Calculated properties

r²SCAN on HSE06 geometries gives substitutional Hg on the Mg site in MgO (charge -1, spin 1/2, about Oh symmetry, nucleus: O with 6 Mg at 2.08 to 2.13 Å, 4.74 Å from the atom with the most spin, mean of 24 alike) a ¹⁷O quadrupole coupling constant of 0.50 MHz and a Voronoi spin population of the atom of 0.002 electrons.

transition-state theory on RPBE//r²SCAN+rVV10 gives the reaction N2H4 → NH2* + NH2* (dissociative adsorption) on bare Al(111) facet (surface supercell of 1.10 nm²) (remark: r2SCAN+rVV10 missed its lab check on barriers; a structure isn't fully relaxed) a log₁₀ of the rate of crossing the barrier from the gas, per free site, in s⁻¹, at p = 1 Torr and T = 400 °C of 0.1, a log10(k/s⁻¹) from the adsorbed state at 100 °C of 5.6, a log10(k/s⁻¹) from the adsorbed state at 200 °C of 7.1, a log10(k/s⁻¹) from the adsorbed state at 300 °C of 8.0 and a log10(k/s⁻¹) from the adsorbed state at 400 °C of 8.7.

ωB97M-V/SMD//B3LYP-D4 gives the first intermediate in the aqueous cleavage of the Si-O bond of SiF3-OAl(OH)3⁻ (a cluster model of a silicate of Al) by water (3 further explicit waters, in pure water, associative path; at this point: adduct) a bond order (Wiberg) of the Si–O linkage to the departing fragment of 0.81, an IAO atomic charge at the Si centre of 2.02 e and an intrinsic atomic orbital (IAO) charge of the departing oxygen of -1.08 e.

ωB97X-D3(BJ) gives the gas-phase ligand exchange In(CH3)2F + Al(CH3)3 → In(CH3)3 + Al(CH3)2F a distance between the newly bonded In and C atoms in the first product of 2.15 Å, a BO_Mayer(In–C) of the new bond in product 1 of 1.03, a q$_{Hirshfeld}$(In) in product 1 of 0.60 e, an Al-F distance (new bond, second product) of 1.67 Å, a MBO of the newly formed Al–F bond in product 2 of 1.06 and a charge on the aluminum centre in the second product by Hirshfeld partitioning of 0.65 e.

r²SCAN gives an O atom (bonded to 4 In; 3.42 Å from the defect) at an O vacancy (charge +2; the missing O was bonded to 2 In and 2 Zn; nearest metals Zn at 2.4 Å, In at 2.6 Å, Zn at 2.6 Å, In at 2.7 Å and In at 3.3 Å) in amorphous In-Ga-Zn oxide (In:Ga:Zn = 5:1:3) (remark: not checked against measurements; a learned potential made the glass; includes a lasting rearrangement of the glass; without the cell's charged background, about 0.2 eV higher per unit of positive charge; with the core hole its sign may differ) an initial-state contribution to the O 1s binding energy shift from the average over O atoms in the defect-free film of 0.10 eV and an initial-state oxygen 1s core-electron binding energy minus that of the same atom without the defect of -0.13 eV.

RPBE//rev-vdW-DF2 gives the reaction Rh(acac)(cod)* → Rh(cod)* + acac* on Rh(111) precovered with 23.5 B per nm² (1.57 nm² cell, acac: acetylacetonate, cod: 1,5-cyclooctadiene) (remark: the layer has a lower arrangement that the search missed; the barrier may be far too high, as the path may not begin at the reactant's lowest pose; the saddle has no imaginary mode on a rigid slab; the surface itself rearranges; the search may have missed a lower arrangement of the layer; DFT didn't follow the whole path; the saddle is mainly another motion than the bond's breaking) a TS energy vs. gas-phase reactant of 0.20 eV.

HSE06 gives V_O + S near the interface of o-Hf$_{0.5}$Zr$_{0.5}$O$_2$(100) on amorphous SiO$_2$ (0.3 Å beyond interface 1, inside orthorhombic Hf$_{0.5}$Zr$_{0.5}$O$_2$) (remark: one site in one model) a net spin moment, q = +3 of 1 μ_B, a length of the shortest bond formed by the S atom, with O, charge state +3 of 1.650 Å, a net atomic charge on the S atom from IAO population analysis, charge state +3 of 0.46 e and a Hirshfeld spin moment of the S atom carrying the most spin, charge state +3 of 0.67 μ_B.

rev-vdW-DF2 predicts that SiH(CH$_3$)$_3$* on Ru(0001) bearing 3.1 pre-adsorbed N,N′-dimethylacetamidinate (Me-amd) ligands per nm² (1.59 nm² cell, Me-amd: N,N'-dimethylacetamidinate) has a Bader charge on the adsorbate (net) of 0.00 e, an adsorption-induced work function change of -0.06 eV and a highest harmonic vibrational frequency of the adsorbate of 3012 1/cm.

ωB97M-V//ωB97X-D3(BJ) gives the gas-phase protolysis MoCp2Cl2 + HCl → MoCpCl3 + CpH (remark: this method missed its lab check on activation energies; part of the path wasn't followed, so the barrier may be higher) an activation enthalpy ΔH‡ at 298 K for the triplet pathway from isolated reactants of 123.9 kJ/mol.

r²SCAN predicts that an O atom (bonded to 3 In; 3.93 Å from the defect) at an O vacancy (charge +2; the missing O was bonded to 4 In; nearest metals In at 2.0 Å, In at 2.5 Å, In at 2.9 Å, In at 3.0 Å and Zn at 3.2 Å) in a-InZnO (In:Zn = 5:1) (remark: such values missed their lab check; a learned potential made the glass; includes a lasting rearrangement of the glass) has an oxygen-17 quadrupolar coupling C_Q of 3.99 MHz and a η$_Q$ of 0.30.

HSE06 gives In on Ga's site next to a vacancy of N in wurtzite GaN (P63mc) (charge +2, spin 1/2, about Cs symmetry) an integrated spin density summed over all Ga sites of 0.36 electrons, an integrated spin density summed over all In sites of 0.25 electrons and an integrated spin density summed over all N sites of 0.39 electrons.

r²SCAN + T-matrix and Boltzmann transport predicts that an interstitial Al atom in β-Ga$_2$O$_3$ (No. 12) (+3 charge state, 1 × 10²⁰ defects per cm³, excluding scattering by free carriers, isotropic average) (remark: this method missed its lab check on dopants that give free carriers; the defect's scattering is probably a little low) has a lattice thermal conductivity at 300 K with a boundary scattering length of 20 nm of 4.47 W/(m K), a lattice thermal conductivity at 300 K with a boundary scattering length of 100 nm of 6.57 W/(m K) and a lattice thermal conductivity at 300 K with a boundary scattering length of 1000 nm of 9.85 W/(m K).

r²SCAN predicts that an O atom (bonded to 3 In; 2.82 Å from the defect) at an O vacancy holding one H (charge -1; as H on metal; the missing O was bonded to 2 In, 1 Ga and 1 Zn; nearest metals In at 2.1 Å, Zn at 2.1 Å, Ga at 2.3 Å, In at 2.9 Å and Ga at 3.4 Å) in amorphous phase of In-Ga-Zn-O with 2:3:1 cation stoichiometry (remark: not checked against measurements; a learned potential made the glass; it may ionize in a larger cell; metals trap two of the electrons, and in HSE06 such forms are almost never as stable as charge +1; without the cell's charged background, about 0.2 eV higher per unit of positive charge; with the core hole its sign may differ) has an initial-state contribution to the O 1s binding energy shift from the average over O atoms in the defect-free film of -0.17 eV and an initial-state oxygen 1s core-electron binding energy minus that of the same atom without the defect of 0.27 eV.

r²SCAN predicts that an O atom (bonded to 3 In and 1 Zn; 3.96 Å from the defect) at interstitial H (charge -1; as a hydroxyl; nearest metals Zn at 2.2 Å, In at 2.3 Å, In at 2.4 Å, In at 2.6 Å and Zn at 2.7 Å) in a-InZnO (In:Zn = 2:1) (remark: such values missed their lab check; a learned potential made the glass; it may ionize in a larger cell; metals trap two of the electrons, and in HSE06 such forms are almost never as stable as charge +1; includes a lasting rearrangement of the glass) has an oxygen-17 quadrupolar coupling C_Q of 3.30 MHz and a η$_Q$ of 0.49.

DD-PBE0 on HSE06 geometries predicts that S on N's site next to Ti on Al's site in wurtzite AlN (P63mc) (charge 0, spin 1, about C3v symmetry, nucleus: S with 3 Al at 2.20 Å and 1 Ti at 2.35 Å, part of the defect, 2.35 Å from the atom with the most spin) (remark: the isotropic part lacks core polarization) has an isotropic ³³S hyperfine constant of -9.68 MHz and an anisotropic ³³S hyperfine parameter b (A∥ = a + 2b) of -0.30 MHz.

RPBE//r²SCAN+rVV10 gives the etch step (*C)3Si• + Br2(g) → (*C)3SiBr + Br(g) (the dangling bond taking Br from Br2) on 4H-SiC(0001) with a single hydrogen atom chemisorbed on each first-layer Si atom (in-plane cell area of 0.98 nm²) (remark: not checked against measurements; on the hexagonally stacked one of this polytype's two terraces) a desorption energy of the gas-phase product of 0.14 eV.

r²SCAN gives a Ga atom (bonded to 5 O; 3.14 Å from the defect) at an O vacancy holding two H (charge 0; as two H on metals; the missing O was bonded to 2 Ga; nearest metals Ga at 1.7 Å, Ga at 1.9 Å, Ga at 2.6 Å, In at 3.4 Å and In at 3.5 Å) in a-InGaO (In:Ga = 1:2) (remark: not checked against measurements; a learned potential made the glass; includes a lasting rearrangement of the glass; with the core hole its sign may differ) an initial-state contribution to the Ga 1s binding energy shift from the average over Ga atoms in the defect-free film of -0.22 eV and an initial-state gallium 1s core-electron binding energy minus that of the same atom without the defect of -0.15 eV.

HSE06 gives a substitutional Au dopant neighboring an interstitial vanadium atom in Si (charge -1, spin 3/2, about C3v symmetry, nucleus: V with 9 Si at 2.49 to 2.72 Å and 1 Au at 2.61 Å, part of the defect and with the most spin) (remark: transition-metal guests' couplings missed their lab check; sensitive to the k-mesh; rough, as it's sensitive to the k-mesh; the orbital term is left out, and may be large) an isotropic hyperfine constant a$_{iso}$ of vanadium-51 of -19.2 MHz and a dipolar ⁵¹V hyperfine coupling T (A∥ = a$_{iso}$ + 2T) of -5.63 MHz.

ωB97M-V//ωB97X-D3(BJ) predicts that the capture of a free electron by vapor-phase Co(CF$_3$)(CO)$_3$ with dissociation to Co(CF$_3$)(CO)$_2$⁻ + CO (remark: not checked against measurements; the double hybrid and the other functionals disagree; a ground state's spin is unsure) has a reaction threshold energy from thermochemistry at 0 K of -0.98 eV.

DLPNO-CCSD(T)/CBS//B3LYP-D4 plus ωB97M-V/SMD solvation predicts that the splitting of the Si–Si bond of the Si model cluster SiH$_3$-SiH$_3$ on reaction with the NH$_2$O⁻ anion under aqueous conditions (associative pathway, 3 additional explicit waters, etchant concentration 1 mol/L) (remark: this method missed its lab check; no saddle was found, so a constrained structure stands in for it) has a ΔG$_{TS1}$ relative to the sum of the isolated reactants (Si–O bond making, T = 25 °C) of 26.6 kJ/mol.

r²SCAN predicts that an interstitial H atom in BN (No. 216) (μ$_{tot}$(q = +1) = 0 μB, μ$_{tot}$(q = 0) = 1 μB) (remark: such barriers missed their lab check, and real ones can be far lower) has a nonradiative electron capture barrier in the Marcus approximation, charge state +1 before capture of 0.26 eV and a hole capture barrier from Marcus theory (initial charge state 0) of 1.75 eV.

RPBE predicts that Al diffusion along the Ir(111)/Ti-terminated TiN(111) coincidence interface (lattices matched 16:13 by surface cells, in-plane rotation 13.9°, TiN lattice strained to fit by 0.8% and 0.8%) (remark: the same calculation in r2SCAN missed its lab check; an idealized interface; metastable, as the host can rebuild around the defect) has a sum of migration energy along [-101] and any defect formation energy of 3.56 eV, a sum of migration energy along [1-21] and any defect formation energy of 3.56 eV, an activation energy in the easiest direction minus the bulk value of -0.29 eV and a minimum Q$_{gb}$ plus segregation energy, relative to lattice diffusion of -0.34 eV.

LAK on r²SCAN geometries predicts that an In atom (bonded to 5 O at 2.03 to 2.48 Å) in amorphous phase of In-Ga-Zn-O with 3:1:1 cation stoichiometry (defect-free, melt-quenched sample 5) (remark: such values missed their lab check, which had only other elements; a learned potential made the glass) has a ¹¹⁵In NMR quadrupolar coupling parameter C_Q of 270 MHz.

r²SCAN on HSE06 geometries gives the B–B complex ($\mathrm{B_{C}}$–$\mathrm{B_{C}}$) in diamond (C) (charge -1, spin 1/2, about D3d symmetry, nucleus: B with 3 C at 1.56 Å and 1 B at 1.77 Å, part of the defect and with the most spin, mean of 2 alike) (remark: in a test radical the isotropic part was over 25% off the all-electron value) an a$_{iso}$(¹¹B) of 49.8 MHz and an axial part b of the boron-11 hyperfine tensor (where A∥ = a + 2b) of 30.0 MHz.